{"formula": "Sr2HgS3", "sg": "C2/m", "case": "temperature: 300", "xc": "Boltzmann equation in PET-MAD (on a structure that the potential relaxed and DFT didn't)", "thermal-conductivity-weighted median phonon mean free path at 300 K from the BTE with a machine-learning interatomic potential [nm]": 27.7}
{"formula": "MgTeO4", "sg": "Cmmm", "case": "temperature: 300", "xc": "Boltzmann equation in PET-MAD (on a structure that the potential relaxed and DFT didn't)", "thermal-conductivity-weighted median phonon mean free path at 300 K from the BTE with a machine-learning interatomic potential [nm]": 60.7}
{"formula": "PtGeTe", "sg": "P213", "case": "temperature: 300", "xc": "Boltzmann equation in PET-MAD (on a structure that the potential relaxed and DFT didn't)", "thermal-conductivity-weighted median phonon mean free path at 300 K from the BTE with a machine-learning interatomic potential [nm]": 95.9}
{"formula": "KNaRh2O4", "sg": "P2/m", "case": "temperature: 300", "xc": "Boltzmann equation in PET-MAD (on a structure that the potential relaxed and DFT didn't)", "thermal-conductivity-weighted median phonon mean free path at 300 K from the BTE with a machine-learning interatomic potential [nm]": 29.5}
{"formula": "BaAl2F8", "sg": "C2/m", "case": "temperature: 300", "xc": "Boltzmann equation in PET-OMAD (on a structure that the potential relaxed and DFT didn't)", "thermal-conductivity-weighted median phonon mean free path at 300 K from the BTE with a machine-learning interatomic potential [nm]": 1.8}
{"formula": "BiAlTe", "sg": "P-3m1", "case": "temperature: 300", "xc": "Boltzmann equation in PET-MAD (on a structure that the potential relaxed and DFT didn't)", "thermal-conductivity-weighted median phonon mean free path at 300 K from the BTE with a machine-learning interatomic potential [nm]": 44.8}
{"formula": "NaNbSe2", "sg": "P63/mmc", "case": "temperature: 300", "xc": "Boltzmann equation in PET-MAD (on a structure that the potential relaxed and DFT didn't)", "thermal-conductivity-weighted median phonon mean free path at 300 K from the BTE with a machine-learning interatomic potential [nm]": 19.1}
{"formula": "Na2Pt(BO3)2", "sg": "R-3", "case": "temperature: 300, grain: 20", "xc": "Boltzmann equation in PET-MAD (on a structure that the potential relaxed and DFT didn't)", "thermal-conductivity-weighted median phonon mean free path at 300 K from the BTE with a machine-learning interatomic potential [nm]": 23.7, "mean LTC in 20 nm grains at 300 K from Boltzmann transport calculations using a machine-learned force field [W/mK]": 2.9}